Computed values

PBEsol ΔSCF on HSE06 geometries predicts that a Si atom (bonded to 3 Si at 2.31 to 2.37 Å; 0.0 Å from the defect's centre; 0.7 Å into the Si from the interface) at a Si dangling bond (backed by three Si, a centre of the Pb family) (charge -1; 0.7 Å into the Si from the interface) in a stack of SiO2 on Si(001) under 1.5% biaxial compression (remark: atoms' shifts narrowly missed their lab check; one small model of the interface; the frozen core made Si's shifts 12% too large in test molecules) has a core-level Si 2p binding-energy shift (relative to the mean line inside the Si without the defect) of -1.28 eV, an initial-state part of the Si 2p shift (relative to the mean line inside the Si without the defect) of -1.34 eV and a final-state (screening) part of the Si 2p shift (relative to the mean line inside the Si without the defect) of 0.06 eV.